Relaxed structures from a DFT study of these cases, among others:
- a parallel bilayer of CdI2 in AbC AbC stacking; sites lettered from the bottom, anions in capitals
- a parallel bilayer of CdI2 in AbC BcA stacking; sites lettered from the bottom, anions in capitals
- a parallel bilayer of CdI2 midway between AbC AbC and AbC BcA stacking; sites lettered from the bottom, anions in capitals
- a parallel bilayer of CdI2 in AbC CaB stacking; sites lettered from the bottom, anions in capitals
- a parallel bilayer of CdI2 sliding from AbC AbC to AbC BcA stacking; sites lettered from the bottom, anions in capitals
- a parallel bilayer of CdI2 with its upper layer shifted 1/6 of the cell's long diagonal from AbC CaB stacking; sites lettered from the bottom, anions in capitals
- a parallel bilayer of CdI2 with its upper layer shifted 5/12 of the cell's long diagonal from AbC CaB stacking; sites lettered from the bottom, anions in capitals
- a parallel bilayer of CdI2 with its upper layer shifted 7/12 of the cell's long diagonal from AbC CaB stacking; sites lettered from the bottom, anions in capitals

They can include metastable forms, forms that only their symmetry keeps from distorting, and reference structures, such as a clean host or a free molecule. Many lattices were held, and may come from another functional.

A free-standing sheet (2 Cd and 4 I atoms), relaxed in r2SCAN+rVV10:
6
Lattice="3.67 -2.1189 0 3.67 2.1189 0 0 0 25" pbc="T T F"
I 0 0 6.935
Cd 2.447 0 8.661
I 4.893 0 10.389
I 4.893 0 14.611
Cd 0 0 16.339
I 2.447 0 18.065

A free-standing sheet (2 Cd and 4 I atoms), relaxed in r2SCAN+rVV10 with the layers' lateral shift held:
6
Lattice="3.67 -2.1189 0 3.67 2.1189 0 0 0 25" pbc="T T F"
I 0.018 0 7.09
Cd 2.453 0 8.817
I 4.869 0 10.544
I 6.141 0 14.456
Cd 1.217 0 16.183
I 3.652 0 17.91

A free-standing sheet (2 Cd and 4 I atoms), relaxed in r2SCAN+rVV10:
6
Lattice="3.67 -2.1189 0 3.67 2.1189 0 0 0 25" pbc="T T F"
I 0 0 7.3
Cd 2.447 0 9.026
I 4.893 0 10.752
I 0 0 14.248
Cd 2.447 0 15.974
I 4.893 0 17.7

A free-standing sheet (2 Cd and 4 I atoms), relaxed in r2SCAN+rVV10 with the layers' lateral shift held:
6
Lattice="3.67 -2.1189 0 3.67 2.1189 0 0 0 25" pbc="T T F"
I 7.33 0 7.262
Cd 2.443 0 8.987
I 4.907 0 10.714
I 0.598 0 14.286
Cd 3.062 0 16.013
I 5.515 0 17.738

A free-standing sheet (2 Cd and 4 I atoms), relaxed in r2SCAN+rVV10 with the layers' lateral shift held:
6
Lattice="3.67 -2.1189 0 3.67 2.1189 0 0 0 25" pbc="T T F"
I 7.337 0 7.229
Cd 2.445 0 8.955
I 4.898 0 10.681
I 1.218 0 14.319
Cd 3.671 0 16.045
I 6.12 0 17.771

A free-standing sheet (2 Cd and 4 I atoms), relaxed in r2SCAN+rVV10 with the layers' lateral shift held:
6
Lattice="3.67 -2.1189 0 3.67 2.1189 0 0 0 25" pbc="T T F"
I 0.003 0 7.255
Cd 2.448 0 8.981
I 4.89 0 10.707
I 1.839 0 14.293
Cd 4.281 0 16.019
I 6.726 0 17.745

A free-standing sheet (2 Cd and 4 I atoms), relaxed in r2SCAN+rVV10:
6
Lattice="3.67 -2.1189 0 3.67 2.1189 0 0 0 25" pbc="T T F"
I 0 0 7.294
Cd 2.447 0 9.02
I 4.893 0 10.745
I 2.447 0 14.255
Cd 4.893 0 15.98
I 0 0 17.706

A free-standing sheet (2 Cd and 4 I atoms), relaxed in r2SCAN+rVV10 with the layers' lateral shift held:
6
Lattice="3.67 -2.1189 0 3.67 2.1189 0 0 0 25" pbc="T T F"
I 7.325 0 7.086
Cd 2.441 0 8.813
I 4.914 0 10.54
I 3.649 0 14.46
Cd 6.123 0 16.187
I 1.238 0 17.914

A free-standing sheet (2 Cd and 4 I atoms), relaxed in rev-vdW-DF2:
6
Lattice="3.6752 -2.1219 0 3.6752 2.1219 0 0 0 25" pbc="T T F"
I 0 0 6.952
Cd 2.45 0 8.689
I 4.9 0 10.428
I 4.9 0 14.572
Cd 0 0 16.311
I 2.45 0 18.048

A free-standing sheet (2 Cd and 4 I atoms), relaxed in rev-vdW-DF2 with the layers' lateral shift held:
6
Lattice="3.6752 -2.1219 0 3.6752 2.1219 0 0 0 25" pbc="T T F"
I 0.022 0 7.106
Cd 2.458 0 8.843
I 4.87 0 10.583
I 6.156 0 14.417
Cd 1.217 0 16.157
I 3.653 0 17.894

A free-standing sheet (2 Cd and 4 I atoms), relaxed in rev-vdW-DF2:
6
Lattice="3.6752 -2.1219 0 3.6752 2.1219 0 0 0 25" pbc="T T F"
I 0 0 7.32
Cd 2.45 0 9.057
I 4.9 0 10.794
I 0 0 14.206
Cd 2.45 0 15.943
I 4.9 0 17.68

A free-standing sheet (2 Cd and 4 I atoms), relaxed in rev-vdW-DF2 with the layers' lateral shift held:
6
Lattice="3.6752 -2.1219 0 3.6752 2.1219 0 0 0 25" pbc="T T F"
I 7.337 0 7.283
Cd 2.445 0 9.019
I 4.919 0 10.757
I 0.594 0 14.243
Cd 3.068 0 15.981
I 5.526 0 17.717

A free-standing sheet (2 Cd and 4 I atoms), relaxed in rev-vdW-DF2 with the layers' lateral shift held:
6
Lattice="3.6752 -2.1219 0 3.6752 2.1219 0 0 0 25" pbc="T T F"
I 7.344 0 7.244
Cd 2.448 0 8.98
I 4.909 0 10.718
I 1.217 0 14.282
Cd 3.678 0 16.02
I 6.131 0 17.756

A free-standing sheet (2 Cd and 4 I atoms), relaxed in rev-vdW-DF2 with the layers' lateral shift held:
6
Lattice="3.6752 -2.1219 0 3.6752 2.1219 0 0 0 25" pbc="T T F"
I 0.002 0 7.269
Cd 2.451 0 9.005
I 4.897 0 10.742
I 1.841 0 14.258
Cd 4.287 0 15.995
I 6.736 0 17.731

A free-standing sheet (2 Cd and 4 I atoms), relaxed in rev-vdW-DF2:
6
Lattice="3.6752 -2.1219 0 3.6752 2.1219 0 0 0 25" pbc="T T F"
I 0 0 7.306
Cd 2.45 0 9.042
I 4.9 0 10.779
I 2.45 0 14.221
Cd 4.9 0 15.958
I 0 0 17.694

A free-standing sheet (2 Cd and 4 I atoms), relaxed in rev-vdW-DF2 with the layers' lateral shift held:
6
Lattice="3.6752 -2.1219 0 3.6752 2.1219 0 0 0 25" pbc="T T F"
I 7.334 0 7.097
Cd 2.443 0 8.834
I 4.924 0 10.573
I 3.651 0 14.427
Cd 6.132 0 16.166
I 1.242 0 17.903

A free-standing sheet (2 Cd and 4 I atoms), relaxed in optB86b-vdW:
6
Lattice="3.6638 -2.1153 0 3.6638 2.1153 0 0 0 25" pbc="T T F"
I 0 0 6.956
Cd 2.443 0 8.695
I 4.885 0 10.437
I 4.885 0 14.563
Cd 0 0 16.305
I 2.443 0 18.044

A free-standing sheet (2 Cd and 4 I atoms), relaxed in optB86b-vdW with the layers' lateral shift held:
6
Lattice="3.6638 -2.1153 0 3.6638 2.1153 0 0 0 25" pbc="T T F"
I 0.023 0 7.108
Cd 2.451 0 8.847
I 4.854 0 10.589
I 6.138 0 14.411
Cd 1.213 0 16.153
I 3.641 0 17.892

A free-standing sheet (2 Cd and 4 I atoms), relaxed in optB86b-vdW:
6
Lattice="3.6638 -2.1153 0 3.6638 2.1153 0 0 0 25" pbc="T T F"
I 0 0 7.315
Cd 2.443 0 9.053
I 4.885 0 10.793
I 0 0 14.207
Cd 2.443 0 15.947
I 4.885 0 17.685

A free-standing sheet (2 Cd and 4 I atoms), relaxed in optB86b-vdW with the layers' lateral shift held:
6
Lattice="3.6638 -2.1153 0 3.6638 2.1153 0 0 0 25" pbc="T T F"
I 7.315 0 7.278
Cd 2.437 0 9.017
I 4.903 0 10.757
I 0.593 0 14.243
Cd 3.058 0 15.983
I 5.509 0 17.722

A free-standing sheet (2 Cd and 4 I atoms), relaxed in optB86b-vdW with the layers' lateral shift held:
6
Lattice="3.6638 -2.1153 0 3.6638 2.1153 0 0 0 25" pbc="T T F"
I 7.321 0 7.242
Cd 2.44 0 8.981
I 4.894 0 10.721
I 1.212 0 14.279
Cd 3.666 0 16.019
I 6.113 0 17.758

A free-standing sheet (2 Cd and 4 I atoms), relaxed in optB86b-vdW with the layers' lateral shift held:
6
Lattice="3.6638 -2.1153 0 3.6638 2.1153 0 0 0 25" pbc="T T F"
I 0.002 0 7.266
Cd 2.443 0 9.005
I 4.882 0 10.745
I 1.835 0 14.255
Cd 4.274 0 15.995
I 6.715 0 17.734

A free-standing sheet (2 Cd and 4 I atoms), relaxed in optB86b-vdW:
6
Lattice="3.6638 -2.1153 0 3.6638 2.1153 0 0 0 25" pbc="T T F"
I 0 0 7.301
Cd 2.443 0 9.039
I 4.885 0 10.779
I 2.443 0 14.221
Cd 4.885 0 15.961
I 0 0 17.699

A free-standing sheet (2 Cd and 4 I atoms), relaxed in optB86b-vdW with the layers' lateral shift held:
6
Lattice="3.6638 -2.1153 0 3.6638 2.1153 0 0 0 25" pbc="T T F"
I 7.31 0 7.099
Cd 2.435 0 8.838
I 4.91 0 10.579
I 3.639 0 14.421
Cd 6.114 0 16.162
I 1.239 0 17.901

A free-standing sheet (2 Cd and 4 I atoms), relaxed in LDA:
6
Lattice="3.5913 -2.0734 0 3.5913 2.0734 0 0 0 24" pbc="T T F"
I 0 0 6.562
Cd 2.394 0 8.26
I 4.788 0 9.962
I 4.788 0 14.038
Cd 0 0 15.74
I 2.394 0 17.438

A free-standing sheet (2 Cd and 4 I atoms), relaxed in LDA with the layers' lateral shift held:
6
Lattice="3.5913 -2.0734 0 3.5913 2.0734 0 0 0 24" pbc="T T F"
I 0.014 0 6.719
Cd 2.4 0 8.418
I 4.769 0 10.12
I 6.005 0 13.88
Cd 1.191 0 15.582
I 3.577 0 17.281

A free-standing sheet (2 Cd and 4 I atoms), relaxed in LDA:
6
Lattice="3.5913 -2.0734 0 3.5913 2.0734 0 0 0 24" pbc="T T F"
I 0 0 6.96
Cd 2.394 0 8.657
I 4.788 0 10.36
I 0 0 13.64
Cd 2.394 0 15.343
I 4.788 0 17.04

A free-standing sheet (2 Cd and 4 I atoms), relaxed in LDA with the layers' lateral shift held:
6
Lattice="3.5913 -2.0734 0 3.5913 2.0734 0 0 0 24" pbc="T T F"
I 7.171 0 6.92
Cd 2.389 0 8.618
I 4.805 0 10.321
I 0.582 0 13.679
Cd 2.998 0 15.382
I 5.399 0 17.08

A free-standing sheet (2 Cd and 4 I atoms), relaxed in LDA with the layers' lateral shift held:
6
Lattice="3.5913 -2.0734 0 3.5913 2.0734 0 0 0 24" pbc="T T F"
I 7.176 0 6.878
Cd 2.392 0 8.575
I 4.797 0 10.278
I 1.189 0 13.722
Cd 3.593 0 15.425
I 5.992 0 17.122

A free-standing sheet (2 Cd and 4 I atoms), relaxed in LDA with the layers' lateral shift held:
6
Lattice="3.5913 -2.0734 0 3.5913 2.0734 0 0 0 24" pbc="T T F"
I 0.001 0 6.902
Cd 2.395 0 8.6
I 4.787 0 10.301
I 1.797 0 13.699
Cd 4.189 0 15.4
I 6.583 0 17.098

A free-standing sheet (2 Cd and 4 I atoms), relaxed in LDA:
6
Lattice="3.5913 -2.0734 0 3.5913 2.0734 0 0 0 24" pbc="T T F"
I 0 0 6.943
Cd 2.394 0 8.64
I 4.788 0 10.342
I 2.394 0 13.658
Cd 4.788 0 15.36
I 0 0 17.057

A free-standing sheet (2 Cd and 4 I atoms), relaxed in LDA with the layers' lateral shift held:
6
Lattice="3.5913 -2.0734 0 3.5913 2.0734 0 0 0 24" pbc="T T F"
I 7.173 0 6.711
Cd 2.39 0 8.409
I 4.802 0 10.111
I 3.577 0 13.889
Cd 5.99 0 15.591
I 1.206 0 17.289

A free-standing sheet (2 Cd and 4 I atoms), relaxed in r2SCAN+rVV10 with the layers' lateral shift held:
6
Lattice="3.67 -2.1189 0 3.67 2.1189 0 0 0 25" pbc="T T F"
I 3.667 2.104 7.164
Cd 2.445 -0.006 8.89
I 4.898 0.02 10.617
I 1.219 0.509 14.383
Cd 3.671 0.535 16.11
I 6.12 0.544 17.836
